Simulation summary

formula	symmetry	functional	free-carrier plasma frequency [eV]	root-mean-square Fermi velocity [×10⁵ m/s]	interconnect figure of merit ρλ [×10⁻¹⁶ Ω m²]	lowest plasma frequency ωp [eV]	maximum Drude plasma frequency [eV]	ρλ product along the best axis [×10⁻¹⁶ Ω m²]
Ir1 Pt3 Te8	#12	r2SCAN+rVV10	3.55	8.09	33.7	2.84	3.88	28.5
C2 Tb1 W1	#62	r2SCAN	3.19	4.31	22.4	2.48	3.70	17.8
Ag4 La5	#12	r2SCAN	2.04	2.23	28.8	1.51	2.30	23.6
Rh2 Y3 Zn9	#71	r2SCAN	3.71	4.06	15.9	2.77	4.40	11.7
Ga6 Rh5 Ru1	#71	r2SCAN	4.28	7.25	22.5	4.07	4.59	20.3
Mg3 Rh1 Y4	#123	r2SCAN	3.34	3.68	17.5	2.79	3.59	15.6
Cu1 Ga3 Zr2	#8	r2SCAN	3.28	4.58	21.5	2.59	3.97	14.9
Ba4 Cl1 Se3	#139	r2SCAN+rVV10	2.86	6.24	37.8	2.64	2.97	34.8